Calculated properties

When rhombohedral cobalt aluminide [#166] is calculated with CHGNet 0.3.0 (machine-learned potential), the volume is 12.4 A^3/atom.
When a neutral missing Zn atom (VZn) (next to 3 S and 1 Se) in rhombohedral ordered ZnS0.5Se0.5 [#160] (periodic cell with 28 atoms) is calculated with DFT-LDA, the net spin magnetic moment per cell is 0.000 μB and the largest local spin magnetic moment μ_spin is 0.000 μB.
When monoclinic ordered YSc0.5In0.25Ga0.25N2 [#8] is calculated with r²SCAN, the CBM effective mass is 0.34 mₑ.
We ran GGA-PBEsol on the (001) surface of scheelite-type HfSiO4 [I41/a] (10.5 Å film) and found that its theoretical minimum direct energy gap is 4.726 eV.